B3LYP-D4/C-PCM predicts that aqueous-phase silicon–oxygen bond scission by HF with H₃O⁺ participation in silicon oxynitride modeled as the SiF₃-OSi(NH₂)₃ cluster (explicit solvation by 3 extra waters, 1 molar etchant in preassociated form, associative channel) (remark: this method missed its lab check) has a Gibbs energy rise at 25 °C (between the two points that set ωB97M-V's barrier) of 42.8 kJ/mol.
B3LYP-D4/C-PCM gives the reaction of OH⁻ with GeH(GeH₃)₂-H (a germanium cluster model) in water that breaks the Ge–H bond (extra explicit H2O: 3, etchant: 1 mol/L, pathway: direct, no adduct) (remark: this method missed its lab check; rough, as its top isn't a saddle; ωB97M-V's barriers for Ge and SiGe are far above those from measured etch rates) a Gibbs energy rise at 25 °C (between the two points that set ωB97M-V's barrier) of 138.6 kJ/mol.
B3LYP-D4/C-PCM gives the aqueous oxidation of the Si-Si bond of SiH3-SiH3 (a cluster model of silicon) by H2O2 with H3O⁺ (3 further explicit waters, etchant at 1 mol/L, its parts already together, one-step oxidation) (remark: this method missed its lab check) a Gibbs energy rise at 25 °C (between the two points that set ωB97M-V's barrier) of 118.3 kJ/mol.
B3LYP-D4/C-PCM gives aqueous Ta–N bond cleavage by HF and H₃O⁺ in the TaO(OH)₂-NHTaO(OH)₂ cluster model of an oxidized tantalum nitride surface (via initial addition of the incoming ligand to the metal, 1 M etchant as a preformed complex, 3 added explicit waters) (remark: this method missed its lab check; the metal has fewer neighbors than in many solids, so may react far more easily than its film; the metal may hold too few waters; ωB97M-V's barriers on metals are below measured ones; forms with a further bridge, which can be much lower, were left out) a Gibbs energy rise at 25 °C (between the two points that set ωB97M-V's barrier) of 46.7 kJ/mol.
B3LYP-D4/C-PCM predicts that the aqueous cleavage of the Si-F bond of Si(OH)3-F by acid hydrolysis with H3O⁺ (3 further explicit waters, etchant at 1 mol/L, associative path) (remark: this method missed its lab check; probably too high, as the hydronium must stay beside the bond) has a Gibbs energy rise at 25 °C (between the two points that set ωB97M-V's barrier) of 94.2 kJ/mol.
B3LYP-D4/C-PCM predicts that the aqueous cleavage of the Ga-N bond of Ga(OH)2(H2O)-NHGa(OH)2(H2O) (a cluster model of GaN) by NH2OH (by its O) (3 extra explicit H2O, [etchant] = 1 M, incoming ligand coordinates to the metal first) (remark: this method missed its lab check; the metal has fewer neighbors than in many solids, so may react far more easily than its film; the metal may hold too few waters; ωB97M-V's barriers on metals are below measured ones; forms with a further bridge, which can be much lower, were left out) has a Gibbs energy rise at 25 °C (between the two points that set ωB97M-V's barrier) of 73.4 kJ/mol.
B3LYP-D4/C-PCM predicts that the aqueous cleavage of the Si-N bond of Si(NHSiH3)F2-NHSiH3 (a cluster model of silicon nitride) by water (helped by H3PO4) (3 further explicit waters, etchant at 1 mol/L, associative path) (remark: this method missed its lab check; ωB97M-V's Si-N barriers are far below those from measured etch rates) has a Gibbs energy rise at 25 °C (between the two points that set ωB97M-V's barrier) of 62.8 kJ/mol.
B3LYP-D4/C-PCM gives Ga-O bond scission in Ga(OH)₂(H₂O)-OSi(OH)₃ (Ga silicate cluster model) by aqueous HF in the presence of H₃O⁺ (via initial addition of the incoming ligand to the metal, 1 M etchant as a preformed complex, 3 added explicit waters) (remark: this method missed its lab check; the metal has fewer neighbors than in many solids, so may react far more easily than its film; the metal may hold too few waters; ωB97M-V's barriers on metals are below measured ones; forms with a further bridge, which can be much lower, were left out) a Gibbs energy rise at 25 °C (between the two points that set ωB97M-V's barrier) of 36.5 kJ/mol.
B3LYP-D4/C-PCM predicts that the aqueous cleavage of the Si-H bond of Si(OSiH3)3-H (a cluster model of silicon's native oxide) by water (helped by ethylenediamine) (3 further explicit waters, etchant at 1 mol/L, associative path) (remark: this method missed its lab check) has a Gibbs energy rise at 25 °C (between the two points that set ωB97M-V's barrier) of 69.4 kJ/mol.
B3LYP-D4/C-PCM predicts that Ge-H scission by H2O (aq., GeH(SiH₃)₂-H cluster for SiGe) (direct mechanism in pure water, no adduct, 3 extra explicit H2O) (remark: this method missed its lab check; ωB97M-V's barriers for Ge and SiGe are far above those from measured etch rates) has a Gibbs energy rise at 25 °C (between the two points that set ωB97M-V's barrier) of 190.1 kJ/mol.
B3LYP-D4/C-PCM predicts that the aqueous cleavage of the Ge-Ge bond of Ge(GeH3)3-GeH3 (a cluster model of germanium) by water (3 further explicit waters, in pure water, direct path with no adduct) (remark: this method missed its lab check; rough, as its top isn't a saddle; ωB97M-V's barriers for Ge and SiGe are far above those from measured etch rates) has a Gibbs energy rise at 25 °C (between the two points that set ωB97M-V's barrier) of 190.2 kJ/mol.
B3LYP-D4/C-PCM predicts that the aqueous cleavage of the Hf-O bond of Hf(OH)3-OY(OH)2(H2O) (a cluster model of doped or mixed HfO2) by HCl (via initial addition of the incoming ligand to the metal, 1 M etchant as a preformed complex, 3 added explicit waters) (remark: this method missed its lab check; the metal has fewer neighbors than in many solids, so may react far more easily than its film; the metal may hold too few waters; ωB97M-V's barriers on metals are below measured ones; forms with a further bridge, which can be much lower, were left out) has a Gibbs energy rise at 25 °C (between the two points that set ωB97M-V's barrier) of 57.3 kJ/mol.
B3LYP-D4/C-PCM gives OH⁻ attack on a GeCl₂(OH)-OGeH₃ cluster representing GeO₂ with Ge–O bond rupture in aqueous medium (explicit solvation by 3 further H2O, 1 mol dm⁻³ etchant, by an associative mechanism) (remark: this method missed its lab check) a Gibbs energy rise at 25 °C (between the two points that set ωB97M-V's barrier) of 53.9 kJ/mol.
B3LYP-D4/C-PCM gives Si-Cl bond cleavage in SiH(SiH₃)₂-Cl (cluster model of halogen-etched Si) by aqueous OH⁻ (extra explicit H2O: 3, etchant: 1 mol/L, pathway: direct, no adduct) (remark: this method missed its lab check; rough, as its top isn't a saddle) a Gibbs energy rise at 25 °C (between the two points that set ωB97M-V's barrier) of 41.5 kJ/mol.
B3LYP-D4/C-PCM gives Si-H bond cleavage in Si(GeH₃)₂(OH)-H (SiGe cluster model) by aqueous HF₂⁻ (explicit solvation by 3 further H2O, 1 mol dm⁻³ etchant, by an associative mechanism) (remark: this method missed its lab check) a Gibbs energy rise at 25 °C (between the two points that set ωB97M-V's barrier) of 82.8 kJ/mol.
B3LYP-D4/C-PCM gives the aqueous cleavage of the Si-O bond of Si(OH)3-OSiH3 (a cluster model of SiO2) by water (no further explicit waters, etchant at 1 mol/L, associative path) (remark: this method missed its lab check) a Gibbs energy rise at 25 °C (between the two points that set ωB97M-V's barrier) of 155.0 kJ/mol.
B3LYP-D4/C-PCM gives aqueous-phase H₂O₂ oxidation of the Si-H bond in Si(OH)₃-H (microsolvated by 3 additional H2O, c(etchant) = 1 mol/L, oxidation in multiple steps) (remark: this method missed its lab check) a Gibbs energy rise at 25 °C (between the two points that set ωB97M-V's barrier) of 104.6 kJ/mol.
B3LYP-D4/C-PCM gives the cleavage of the Si–N bond of the silicon nitride cluster model Si(OH)₃-N(SiH₃)₂ by H₃PO₄ in aqueous solution (explicit solvation by 3 further H2O, 1 mol dm⁻³ etchant, by an associative mechanism) (remark: this method missed its lab check; ωB97M-V's Si-N barriers are far below those from measured etch rates) a Gibbs energy rise at 25 °C (between the two points that set ωB97M-V's barrier) of 75.4 kJ/mol.
B3LYP-D4/C-PCM predicts that the breaking of the Ga-O bond in a cluster model of Ga₂O₃, Ga(OH)F(H₂O)-OGa(OH)₂(H₂O), on reaction with HCl in the aqueous phase (via initial addition of the incoming ligand to the metal, 1 M etchant as a preformed complex, 3 added explicit waters) (remark: this method missed its lab check; the metal has fewer neighbors than in many solids, so may react far more easily than its film; the metal may hold too few waters; ωB97M-V's barriers on metals are below measured ones; forms with a further bridge, which can be much lower, were left out) has a Gibbs energy rise at 25 °C (between the two points that set ωB97M-V's barrier) of 42.9 kJ/mol.
B3LYP-D4/C-PCM predicts that the aqueous cleavage of the Si-O bond of Si(OSiH3)(OH)F-OSiH3 (a cluster model of SiO2) by OH⁻ (3 further explicit waters, etchant at 1 mol/L, associative path) (remark: this method missed its lab check) has a Gibbs energy rise at 25 °C (between the two points that set ωB97M-V's barrier) of 69.3 kJ/mol.
B3LYP-D4/C-PCM gives the breaking of the Si-N bond by HF₂⁻(aq) in SiN_x modeled as the cluster Si(NHSiH₃)₂(NH₂)-NH₂ (explicit solvation by 3 further H2O, 1 mol dm⁻³ etchant, by an associative mechanism) (remark: this method missed its lab check; ωB97M-V's Si-N barriers are far below those from measured etch rates) a Gibbs energy rise at 25 °C (between the two points that set ωB97M-V's barrier) of 38.3 kJ/mol.
B3LYP-D4/C-PCM gives the aqueous cleavage of the Si-O bond of Si(CH3)3-OSi(OH)3 (a cluster model of a silylated oxide or low-k film) by HF (explicit solvation by 3 further H2O, 1 mol dm⁻³ etchant, by an associative mechanism) (remark: this method missed its lab check) a Gibbs energy rise at 25 °C (between the two points that set ωB97M-V's barrier) of 123.5 kJ/mol.
B3LYP-D4/C-PCM predicts that H₃O⁺-mediated In–N bond hydrolysis in In(OH)F(H₂O)–NHIn(OH)₂(H₂O) (InN cluster model) in aqueous solution (hydrolysis reaction, 3 additional explicit waters, etchant concentration 1 mol/L) (remark: this method missed its lab check; the metal has fewer neighbors than in many solids, so may react far more easily than its film; the metal may hold too few waters; ωB97M-V's barriers on metals are below measured ones; forms with a further bridge, which can be much lower, were left out) has a Gibbs energy rise at 25 °C (between the two points that set ωB97M-V's barrier) of 73.0 kJ/mol.
B3LYP-D4/C-PCM gives aqueous Si–N cleavage of the Si(NHSiH₃)₂(NH₂)-NHSiH₃ cluster model of SiN_x with water as the reactant and H₃PO₄ as the promoter (explicit solvation by 3 further H2O, 1 mol dm⁻³ etchant, by an associative mechanism) (remark: this method missed its lab check; probably overstates the barrier, as another protonated group would leave first; another path, with a much lower barrier, may be taken instead; ωB97M-V's Si-N barriers are far below those from measured etch rates) a Gibbs energy rise at 25 °C (between the two points that set ωB97M-V's barrier) of 53.4 kJ/mol.
B3LYP-D4/C-PCM gives the aqueous cleavage of the Si-O bond of Si(OSi(OH)3)2F-OSi(OH)3 (a cluster model of SiO2) by HF2⁻ (explicit solvation by 3 further H2O, 1 mol dm⁻³ etchant, by an associative mechanism) (remark: this method missed its lab check) a Gibbs energy rise at 25 °C (between the two points that set ωB97M-V's barrier) of 54.7 kJ/mol.
B3LYP-D4/C-PCM predicts that Si-H bond cleavage in Si(GeH₃)(OH)₂-H (SiGe cluster model) by aqueous HF₂⁻ (explicit solvation by 3 further H2O, 1 mol dm⁻³ etchant, by an associative mechanism) (remark: this method missed its lab check) has a Gibbs energy rise at 25 °C (between the two points that set ωB97M-V's barrier) of 70.3 kJ/mol.
B3LYP-D4/C-PCM predicts that the wet chemical oxidation of the Si-Si bond of Si(SiH₃)₂(OH)-SiH₃ (Si cluster model) with aqueous H₂O₂ (microsolvated by 6 additional H2O, c(etchant) = 1 mol/L, oxidation in multiple steps) (remark: this method missed its lab check) has a Gibbs energy rise at 25 °C (between the two points that set ωB97M-V's barrier) of 84.7 kJ/mol.
B3LYP-D4/C-PCM gives aqueous Ge-O scission with F⁻ as the etching species (GeCl₃-OGeH₃ cluster for GeO₂) (explicit solvation by 3 further H2O, 1 mol dm⁻³ etchant, by an associative mechanism) (remark: this method missed its lab check; rough, as its top isn't a saddle) a Gibbs energy rise at 25 °C (between the two points that set ωB97M-V's barrier) of 39.2 kJ/mol.